Calculated properties

La4ZnC (C2/c) by r2SCAN => mean Bader charge (La) 0.88 e, mean Bader charge (Zn) -1.53 e, mean Bader charge (C) -1.98 e
C₁₀H₇N₃S₂ (P2₁/m, No. 11) by r2SCAN+rVV10 => electrons per atom (filled shells, S 3p) 3.8, band centre from the valence band top (filled shells, S 3p) -3.34 eV
La6AuAs5 (C2/m) by r2SCAN+rVV10 => interband ε2 (3 eV) 8.2, interband ε2 (5 eV) 8.2
strontium lead plutonium oxide (Sr₂PbPuO₆) (P2₁/c, No. 14) by r2SCAN => magnetic moment 0.00 μB/atom
lanthanum copper oxide (LaCuO₃) (Pbcm, No. 57) by r2SCAN => mean Bader basin volume (La) 17.8 Å³, mean Bader basin volume (Cu) 11.6 Å³, mean Bader basin volume (O) 13.4 Å³
C₂₀H₁₂Br₂N₂ (P1̄, No. 2) by r2SCAN+rVV10 => formation energy 0.06 eV/atom
copper gold fluoride (CuAuF₆) (P2₁/c, No. 14) by r2SCAN => elastic constant (C11) 45.7 GPa, elastic constant (C12) 29.8 GPa, elastic constant (C13) -11.7 GPa, elastic constant (C22) 66.9 GPa, elastic constant (C23) 2.8 GPa, elastic constant (C33) 110 GPa
C₁₄H₁₀Li₂O₆ (P2₁/c, No. 14) by r2SCAN+rVV10 => electron mass (along b) 1.1 m_e, electron mass (at 3° from c) 9.5 m_e, electron mass (at 3° from the normal to the bc plane) 30 m_e
calcium magnesium fluoride (Ca₂MgF₆) (P4₂/mnm, No. 136) by r2SCAN => bulk over shear modulus 2.60, longitudinal sound speed 6.54 km/s, transverse sound speed 3.30 km/s, mean sound speed 3.70 km/s, Debye temperature 457 K, minimum lattice thermal conductivity 1.3 W/(m K)
Sc-Ti-Ni compound Sc₃TiNi₄ (P4/mmm, No. 123) by r2SCAN (remark: metallic, and in good metals electrons carry most of the heat) => bulk over shear modulus 2.49, longitudinal sound speed 5.82 km/s, transverse sound speed 2.98 km/s, mean sound speed 3.34 km/s, Debye temperature 403 K, minimum lattice thermal conductivity 1.1 W/(m K)
V-Mn-Al compound V₁₂MnAl₃ (Pmmm, No. 47) by r2SCAN => states at the Fermi level per eV per atom of its element (V 3d) 0.94, states at the Fermi level per eV per atom of its element (Mn 3d) 0.28, states at the Fermi level per eV per atom of its element (Al 3p) 0.15
ScZrSeS (R3m, No. 160) by r2SCAN => shear modulus 57.1 GPa, Young's modulus 147 GPa, Poisson ratio 0.29, density 5.42 g/cm³, hydrostatic bulk modulus 114 GPa, universal anisotropy index 0.75